When B_i migration in Pd2Si (palladium silicide) (space group No. 189) (along the axis of minimum mobility, little anisotropy) is calculated with r²SCAN+rVV10 + harmonic transition-state theory on rescaled r²SCAN geometries and vibrations (remark: not checked against measurements), the log10 of the diffusion coefficient in m²/s at 100 °C is -24.3, the log10 of the diffusion coefficient in m²/s at 400 °C is -16.3, the log10 of the diffusion coefficient in m²/s at 800 °C is -12.7, the Arrhenius activation energy Ea of diffusion at 400 °C is 1.31 eV and the log10 D0 (D0 in m²/s, T = 400 °C) is -6.5. We ran r²SCAN+rVV10 on the band of the skeletal bend at C bonded to three C and Ru (the lower in wavenumber of 2 such; one mode per cell) at the reacting site after the step Ru(dmbd)(CO)3 → Ru(dmbd)(CO)2* + CO (dmbd = 2,3-dimethylbutadiene) on hydroxylated α-Al2O3(0001) surface with 15.3 bridging OH groups per nm² (computational cell 1.4 nm² in area) (remark: such values missed their lab check in r2SCAN+rVV10; the product may have lower forms) and found that its wave number (harmonic) is 453 cm⁻¹ and its ω_harm (D in place of H) is 407 cm⁻¹.